Computed values

1. bare monoclinic HfO2(-111), Cl atom (bonded to Ta; Cl-Ta 2.31 Å; one of 2 alike) of intact adsorbed TaCl5, coverage 0.76 per nm²: PBEsol ΔSCF on r2SCAN+rVV10 geometries (remark: not checked against measurements) Cl 2p3/2 core-level shift vs. the mean of the 5 Cl atoms bonded to Ta in gas-phase TaCl5 -1.77 eV
2. adsorbate-free Al(111), Cl atom (in Cl4Ta; bonded to Ta; one of 2 alike) of the adsorbed product of the step TaCl5 → TaCl4* + Cl*, adsorption density 0.91 nm⁻²: PBEsol ΔSCF on r2SCAN+rVV10 geometries (remark: not checked against measurements; the product may have lower forms) ΔEB(Cl 2p3/2) + Φ(adsorbate-free surface), relative to the average over 5 Cl bonded to Ta in gaseous TaCl5 -3.34 eV
3. bare Si(100) in the p(2×2) buckled-dimer reconstruction, Cl atom (in Cl3Mo; bonded to Mo) of reacted MoCl5 (split into Cl3Mo (on Si) and 2 × Cl (on Si)), adsorption density 0.85 nm⁻²: PBEsol ΔSCF on r2SCAN+rVV10 geometries (remark: not checked against measurements; other products may be lower) Cl 2p3/2 BE shift (reference: Cl attached to H in HCl vapor) -4.39 eV
4. bare m-ZrO2(-111) surface, Cl atom (in Cl3Si; bonded to Si, and to Zr of the surface; Cl-Si 2.26 Å, Cl-surface Zr 2.66 Å) of the adsorbed product of the step SiCl3* → SiCl2* + Cl* (earlier: Si2Cl6 dissociates at its bond to SiCl3; SiCl3 = trichlorosilyl), adsorption density 0.75 nm⁻²: HSE06 ΔSCF on r2SCAN+rVV10 geometries (remark: not checked against measurements; the product may have lower forms) Cl 2p3/2 BE shift (reference: Cl attached to Si in Si2Cl6 vapor) -2.35 eV
5. F-terminated amorphous Al2O3 (7.2 F nm⁻²), Cl atom (bonded to Si, and to Al of the surface) of intact adsorbed SiHCl3, adsorption density 0.90 nm⁻²: r2SCAN ΔSCF on r2SCAN+rVV10 geometries (remark: not checked against measurements; one small patch, and a learned potential made the glass; the surface is metastable, as it has a lower form; at best metastable, as a reacted form is lower) Cl 2p3/2 BE shift (reference: Cl attached to Si in SiHCl3 vapor) 0.42 eV, initial-state component of the Cl 2p3/2 binding energy shift with respect to Cl bound to Si in gaseous SiHCl3 1.46 eV, electronic relaxation part of the chlorine 2p3/2 XPS shift, referenced to Cl attached to Si in SiHCl3 vapour -1.04 eV
6. adsorbate-free CoSi2(111) cut to expose an intact Si-Co-Si sandwich layer, Cl atom (bonded to Si and Co of the surface) of reacted TaCl5 (split into Cl3Ta (on Co and Si), Cl (on Si) and Cl (on Co and Si)), adsorption density 0.91 nm⁻²: RPBE ΔSCF on r2SCAN+rVV10 geometries (remark: not checked against measurements; other products may be lower) ΔEB(Cl 2p3/2) + Φ(adsorbate-free surface), relative to the average over 5 Cl bonded to Ta in gaseous TaCl5 -2.05 eV
7. adsorbate-free Cu(110), Cl atom (in ClH2Si; bonded to Si) of the adsorbed product of the step SiH2Cl2 → SiH2Cl* + Cl*, adsorption density 0.93 nm⁻²: r2SCAN ΔSCF on r2SCAN+rVV10 geometries (remark: not checked against measurements; the product may have lower forms) Cl 2p3/2 BE shift (after adding the work function of the surface without adsorbates, reference: Cl attached to Si in SiH2Cl2 vapor) -2.99 eV, Cl 2p3/2 BE shift, initial-state part (adsorbate-free surface WF added, reference: Cl bonded to Si in gas-phase SiH2Cl2) -0.24 eV, Cl 2p3/2 BE shift due to final-state effects, referenced to Cl bound to Si in SiH2Cl2 vapor (WF of the adsorbate-free surface added to the BE) -2.75 eV
8. bare Au(111), Cl atom (in Cl4Mo; bonded to Mo, and to Au of the surface; one of 2 alike) of the adsorbed product of the step MoCl5 → MoCl4* + Cl*, coverage 0.86 per nm²: RPBE ΔSCF on r2SCAN+rVV10 geometries (remark: not checked against measurements; the real surface's full reconstruction is left out; the product may have lower forms) Cl 2p3/2 BE shift (after adding the work function of the surface without adsorbates, reference: Cl attached to H in HCl vapor) -4.74 eV
9. bare Rh(111), Cl atom (bonded to Mo) of intact adsorbed MoCl5, coverage 1.01 per nm²: PBEsol ΔSCF on r2SCAN+rVV10 geometries (remark: not checked against measurements; includes a rearrangement of the slab; a charge-transfer final state, so the main line may lie higher) Cl 2p3/2 BE shift (after adding the work function of the surface without adsorbates, reference: Cl attached to H in HCl vapor) -4.64 eV
10. (NH2 + H)/AlN(10-10) (one Al-NH2 bond per top Al, one N-H bond per top N), Cl atom (bonded to Al) of intact adsorbed AlCl3, adsorption density 1.08 nm⁻²: PBEsol ΔSCF on r2SCAN+rVV10 geometries (remark: not checked against measurements) Cl 2p3/2 BE shift (reference: Cl attached to Al in AlCl3 vapor) -4.22 eV
11. bare NiSi(010), in the setting Pnma, whose b is the shortest axis, Cl atom (bonded to In, and to Ni of the surface) of intact adsorbed InCl3, coverage 0.89 per nm²: PBEsol ΔSCF on r2SCAN+rVV10 geometries (remark: not checked against measurements; the thin slab distorts; the surface is metastable, as it has a lower form; partly dissociated, with a bond stretched by over 18%; at best metastable, as a reacted form is lower) Cl 2p3/2 BE shift (after adding the work function of the surface without adsorbates, reference: Cl attached to In in InCl3 vapor) -2.94 eV
12. clean (001) face of TiSi2 in the C54 structure, Cl atom (bonded to Ti of the surface; one of 3 alike) of reacted PCl3 (split into P (on Si and Ti) and 3 × Cl (on Ti)), adsorption density 0.64 nm⁻²: PBEsol ΔSCF on r2SCAN+rVV10 geometries (remark: not checked against measurements; the thin slab distorts; the surface is metastable, as it has a lower form; other products may be lower) Cl 2p3/2 BE shift (after adding the work function of the surface without adsorbates, reference: Cl attached to P in PCl3 vapor) -4.60 eV
13. hydroxylated α-cristobalite SiO2(101) (single silanols, 4.9 OH/nm²), Cl atom (in Cl2H2O2W; bonded to W; accepting an H bond from O) of the adsorbed product of the step O-WCl3(OH)* + H2O → O-WCl2(OH)2* + HCl (earlier: WCl5 binds at O-H and loses Cl as HCl, then H2O replaces the grafted group's Cl with OH, releasing HCl), adsorption density 0.61 nm⁻²: r2SCAN ΔSCF on r2SCAN+rVV10 geometries (remark: not checked against measurements; the product may have lower forms) Cl 2p3/2 BE shift (reference: Cl attached to H in HCl vapor) -3.16 eV, initial-state component of the Cl 2p3/2 binding energy shift with respect to Cl bound to H in gaseous HCl -0.94 eV, electronic relaxation part of the chlorine 2p3/2 XPS shift, referenced to Cl attached to H in HCl vapour -2.22 eV
14. adsorbate-free Ta(110), Cl atom (bonded to 3 Ta of the surface; one of 2 alike) of the adsorbed product of the step SiH2Cl* → SiH2* + Cl* (earlier: SiH2Cl2 dissociates at its bond to Cl), adsorption density 0.81 nm⁻²: RPBE ΔSCF on r2SCAN+rVV10 geometries (remark: not checked against measurements; the product may have lower forms) Cl 2p3/2 BE shift (after adding the work function of the surface without adsorbates, reference: Cl attached to Si in SiH2Cl2 vapor) -1.99 eV
15. adsorbate-free Co(0001), Cl atom (in Cl4W; bonded to W, and to 2 Co of the surface; Cl-W 2.40 Å, Cl-surface Co 2.53 to 2.61 Å) of reacted WCl6 (split into Cl4W (on Co) and 2 × Cl (on Co)), adsorption density 1.19 nm⁻²: PBEsol ΔSCF on r2SCAN+rVV10 geometries (remark: not checked against measurements; other products may be lower) Cl 2p3/2 BE shift (after adding the work function of the surface without adsorbates, reference: Cl attached to W in WCl6 vapor) -1.67 eV
16. adsorbate-free cubic-phase TaN(100) with structural distortion, Cl atom (bonded to Mo, and to Ta of the surface; Cl-Mo 2.44 Å, Cl-surface Ta 2.41 Å; one of 2 alike) of intact adsorbed MoCl5, adsorption density 0.65 nm⁻²: PBEsol ΔSCF on r2SCAN+rVV10 geometries (remark: not checked against measurements; the thin slab distorts; the surface is metastable, as it has a lower form; may be in another magnetic state; the slab is probably too thin, so it may be 0.4 eV off) Cl 2p3/2 BE shift (after adding the work function of the surface without adsorbates, reference: Cl attached to H in HCl vapor) -4.61 eV
17. bare Ge(100) in the p(2×2) buckled-dimer reconstruction, Cl atom (in Cl5Si2; bonded to Si; Cl-Si 2.07 Å; one of 4 alike) of reacted Si2Cl6 (split into Cl5Si2 (on Ge) and Cl (on Ge)), adsorption density 0.78 nm⁻²: r2SCAN ΔSCF on r2SCAN+rVV10 geometries (remark: not checked against measurements; other products may be lower) Cl 2p3/2 BE shift (reference: Cl attached to Si in Si2Cl6 vapor) -1.95 eV, initial-state component of the Cl 2p3/2 binding energy shift with respect to Cl bound to Si in gaseous Si2Cl6 -0.15 eV, electronic relaxation part of the chlorine 2p3/2 XPS shift, referenced to Cl attached to Si in Si2Cl6 vapour -1.80 eV
18. adsorbate-free W(110), Cl atom (bonded to Si, and to W of the surface) of intact adsorbed SiH2Cl2, adsorption density 0.88 nm⁻²: PBEsol ΔSCF on r2SCAN+rVV10 geometries (remark: not checked against measurements; at best metastable, as a reacted form is lower) Cl 2p3/2 BE shift (after adding the work function of the surface without adsorbates, reference: Cl attached to Si in SiH2Cl2 vapor) -2.59 eV